formula & symmetry & system & theory & remark & result \\
\hline
ordered In$_{0.75}$Al$_{0.25}$As & #215 & silicon dopant on an arsenic site, alloy with ordered site occupancies & r2SCAN+rVV10 & - & number of unpaired electrons in the 0 charge state 1; number of unpaired electrons in the -1 charge state 0.0; Si site-projected magnetic moment inside the PAW augmentation sphere, defect charge 0 0.12 μB \\
the gas-phase dissociative electron attachment e⁻ + Hhfac → hfac + H⁻ & - & parent molecule: hexafluoroacetylacetone (enol), hfac: the neutral radical of the hexafluoroacetylacetonato ligand & ωB97M-V//ωB97X-D3(BJ) & not checked against measurements & thermodynamic threshold (T = 0 K) 3.42 eV \\
RuAl (ruthenium aluminide) & #221 & pure shear stress on the (123) plane in the [$\bar{1}$$\bar{1}$1] direction & DFT (r2SCAN) & - & lowest vibrational frequency of a small supercell strained 14% in shear (rigid translations removed, imaginary shown as negative) 2.39 THz; lowest vibrational frequency of a small supercell strained 17.5% in shear (rigid translations removed, imaginary shown as negative) 1.59 THz \\
cyclo[CH$_2$CH$_2$CH$_2$CHCH]_ads → cyclo[CH$_2$CH$_2$CHCHCH]_ads + H_ads at the molybdenum (111) surface & - & - & harmonic transition-state theory on r2SCAN+rVV10//rev-vdW-DF2 & the same calculation in rev-vdW-DF2 missed its lab check on barriers & log10 of the forward rate constant in s⁻¹ at 200 °C 11.3; log10 of the forward rate constant in s⁻¹ at 300 °C 11.6; log10 of the forward rate constant in s⁻¹ at 400 °C 11.8; log10(k$_{rev}$/s⁻¹) at 300 °C, per site at unit coverages 7.5; log10 of the reactive sticking probability at 300 °C 0.0 \\
Mn at the coherent interface of Rh(111) with Ru(0001) & - & most stable site, one solute atom per 0.75 nm², matched at 1:1 surface cells, rotated by 0°, Ru strained by -0.6% and -0.6% & DFT (r2SCAN) & an idealized interface, with no sites tried inside the Ru & d$_{min}$(Mn-Rh) at the Mn solute 2.68 Å; net atomic charge of the Mn solute (Bader) 0.89 e; magnetic moment of the Mn solute (Hirshfeld) 3.66 μB; Voronoi volume of the Mn solute 13.8 Å^3 \\
amorphous ternary oxide containing indium and zinc in a mole ratio of 1 to 5 & - & O atom (bonded to 4 Zn; 3.21 Å from the defect) (the lower in coupling of 2 such) at an O vacancy (charge 0; the missing O was bonded to 4 Zn; nearest metals Zn at 1.7 Å, Zn at 1.9 Å, Zn at 2.1 Å, Zn at 2.8 Å and Zn at 2.9 Å) & LAK on r2SCAN geometries & such values missed their lab check; a learned potential made the glass; it may ionize in a larger cell; the sign means little, as η is near 1 & ¹⁷O quadrupole coupling constant (C_Q) 1.75 MHz \\
the gas-phase dissociative electron attachment e⁻ + SiH3(SiMe3) → SiH3 + SiMe3⁻ & - & - & ωB97M-V//ωB97X-D3(BJ) & not checked against measurements & thermodynamic threshold (T = 0 K) 2.49 eV \\
gaseous BF3(thf)⁺ & - & doublet, in loosely held pieces, cation of: trifluoro(tetrahydrofuran)boron & ωB97X-D3(BJ) & - & shortest boron–fluorine distance 1.301 Å; B–O separation 3.797 Å \\
gas-phase dissociation Nb(NtBu)Cl → NbCl + NtBu & - & - & ωB97M-V//ωB97X-D3(BJ) & not checked against measurements & dissociation energy at 0 K 5.31 eV \\
amorphous In-Ga-Zn-O (In:Ga:Zn = 4:2:3) & - & O atom (bonded to 2 In and 2 Ga; 2.90 Å from the defect) at interstitial H (charge +1; as a hydroxyl; nearest metals Zn at 2.2 Å, Zn at 2.6 Å, In at 2.6 Å, In at 2.7 Å and In at 2.8 Å) & DFT (r2SCAN) & not checked against measurements; a learned potential made the glass; without the cell's charged background, about 0.2 eV higher per unit of positive charge; with the core hole its sign may differ & initial-state contribution to the O 1s binding energy shift from the average over O atoms in the defect-free film -0.11 eV; initial-state chemical shift of the O 1s XPS binding energy from the same atom's defect-free value -0.02 eV \\
single gas-phase pair of neutral Rh and Pt atoms & - & lowest state found, impact parameter b = 0, vs. E$_{cm}$ & scalar-relativistic ωB97M-V & not checked against measurements; lacks spin-orbit coupling, which matters here & r$_{min}$ at 1 eV 1.854 Å; r$_{min}$ at 3 eV 1.782 Å; r$_{min}$ at 10 eV 1.634 Å; r$_{min}$ at 30 eV 1.440 Å; r$_{min}$ at 100 eV 1.193 Å \\
product complex of the gas-phase ligand exchange NbCl5 + Al(N(CH3)2)3 → Nb(N(CH3)2)Cl4 + Al(N(CH3)2)2Cl & - & spin-zero state & r2SCAN-D4//ωB97X-D3(BJ) & not checked against measurements & relative enthalpy at 298 K (vs. separated reactants) -148.1 kJ mol⁻¹ \\
Ru (ruthenium) & #194 & stretched equally in all directions within (0001), thickness unconstrained & DFT (r2SCAN) & - & dilatation (V − V$_0$)/V$_0$ at ε$_{biaxial}$ = 0.8% 1.2 %; dilatation (V − V$_0$)/V$_0$ at ε$_{biaxial}$ = 2% 2.9 %; dilatation (V − V$_0$)/V$_0$ at ε$_{biaxial}$ = 4% 5.8 %; dilatation (V − V$_0$)/V$_0$ at ε$_{biaxial}$ = 6% 8.6 %; dilatation (V − V$_0$)/V$_0$ at ε$_{biaxial}$ = 8% 11.2 %; dilatation (V − V$_0$)/V$_0$ at ε$_{biaxial}$ = 10% 13.6 % \\
clean platinum (111) surface & - & reaction SiMe2(NMe2)2 → C6H17N2Si* + H* (by C-H scission; SiMe2(NMe2)2 = bis(dimethylamino)dimethylsilane), cell footprint 1.07 nm² & r2SCAN+rVV10 & its electronic state is in doubt & d$_{TS}$(C–H) of the bond cleaved in the reaction 1.38 Å; lower bound on the saddle-point imaginary frequency 794 cm⁻¹; ZPE correction to E$_{TS}$ (reference: separated reactants) -0.07 eV \\
AlH$_2$(CH$_2$CHCH$_2$) adsorbate on the Al/Ni-terminated NiAl(110) facet & - & - & RPBE//rev-vdW-DF2 & the same calculation in rev-vdW-DF2 missed its lab check & adsorption energy ΔE$_{ads}$ (exothermic negative) -1.29 eV; formation energy, ΔE$_{form}$, using solid Al, CH$_4$ gas and H$_2$ gas as references 3.06 eV \\
amorphous In-Ga-Zn-O (In:Ga:Zn = 4:1:1) & - & O atom (neighbours In at 2.03 Å (which has 5 O), In at 2.09 Å (5 O), In at 2.19 Å (6 O); 2.68 Å from the defect) at an O vacancy (charge +2; the missing O was bonded to 3 In and 1 Ga; nearest metals Ga at 2.1 Å, In at 2.5 Å, In at 2.5 Å, In at 2.6 Å and Zn at 2.8 Å) & r2SCAN with a full core hole & such values missed their lab check; a learned potential made the glass & change in oxygen K-edge X-ray absorption onset energy from that of the same atom without the defect -0.53 eV; O K-edge XANES centroid shift (same atom, with defect minus without) -0.16 eV \\
single gas-phase pair of neutral He and W atoms & - & interaction energy as a fraction of the bare internuclear repulsion, lowest state identified & scalar-relativistic r2SCAN & not checked against measurements; lacks spin-orbit coupling, which matters here & screening function at an interatomic distance of 2 Å 0.000552; screening function at an interatomic distance of 2.2 Å 0.000367; screening function at an interatomic distance of 2.4 Å 0.000245; screening function at an interatomic distance of 2.6 Å 0.000162; screening function at an interatomic distance of 2.8 Å 0.000103; screening function at an interatomic distance of 3 Å 6.36e-05 \\
the gas-phase reaction Co(nacnac)2 → Co(nacnac) + nacnac & - & nacnac: N,N'-dimethyl-2,4-pentanediiminato & ωB97M-V//PBE0-D3(BJ) & not checked against measurements & BDE_298 426.0 kJ mol⁻¹; Δ$_r$G (298 K, 1 bar) 360 kJ mol⁻¹; Δ$_r$G (500 K, 1 bar) 313 kJ mol⁻¹; Δ$_r$G (700 K, 1 bar) 267 kJ mol⁻¹ \\
amorphous In-Ga-Zn-O (In:Ga:Zn = 2:1:2) & - & Zn atom (bonded to 4 O at 1.89 to 2.01 Å), no defects, quench #1 & HSE06 on r2SCAN geometries & such values missed their lab check; a learned potential made the glass & zinc-67 quadrupolar coupling C_Q 25.4 MHz \\
adsorbed Al cluster of size n = 4 on W(110) & - & lowest-energy isomer identified, without surface reaction & r2SCAN+rVV10 & this method missed its lab check & energy per atom to break the cluster up completely into isolated adatoms on the surface 0.33 eV; energy to remove one atom from the cluster as an isolated adatom 0.57 eV; E$_{form}$ per atom (vs. bulk metal) -0.87 eV; mean adsorption energy per atom relative to free atoms (positive = exothermic) 4.61 eV; E_2 + E_2 − E$_N$ (adsorbed clusters, N the total number of atoms) 0.59 eV \\
*SiH$_3$Cl → *SiH$_3$ + *Cl on the Co/Si-terminated CoSi$_2$(110) facet & - & - & harmonic transition-state theory on RPBE//rev-vdW-DF2 & it probably has a faster way to split & log10(k$_{rev}$/s⁻¹) at 300 °C, per site at unit coverages 1.8; log10 of the reactive sticking probability at 300 °C -10.0 \\
gas-phase dissociation SiCpH3 → SiH3 + Cp & - & - & CCSD(T)//ωB97X-D3(BJ) & not checked against measurements & dissociation energy at 0 K 3.02 eV \\
carbon-doped oxide (SiCOH) with one CH3 for every three Si (amorphous Si$_{30}$C$_{10}$O$_{55}$H$_{30}$ model) & - & reaction Si-O + NH3 → Si-NH2 + H-O of one molecule with one Si-O bond, at one 1.63 Å bond picked for a low product, with the attacked Si bonded to 3 O and 1 C, and the leaving O to 2 Si at an angle of 151° to the bond, with the molecule beside it, before it reacts & r2SCAN+rVV10 & the glass is a bond-switching model & d(Si–O) between the attacked and leaving atoms 1.64 Å; interatomic distance from the attacked Si center to the N of the reacting molecule 3.79 Å; N(molecule)–H(transferred) distance 1.02 Å; leaving O–transferred H separation 2.16 Å \\
4H-silicon carbide & #186 & oxygen–boron defect pair (O$_{\mathrm{C}}$–B$_{\mathrm{Si}}$), 4H polytype, charge 0, spin 1/2, on the hexagonal site of C and the quasi-cubic site of Si, about Cs symmetry, nucleus: Si with 4 C at 1.88 to 1.92 Å, 2.63 Å from the atom with the most spin & hybrid DFT (HSE06) & - & atomic spin population (Voronoi partitioning) 0.046 electrons; s-orbital spin population in the atom's PAW sphere 0.001 electrons; PAW-sphere p spin population of the atom 0.006 electrons; d contribution to the site's PAW-sphere spin magnetisation 0.010 electrons \\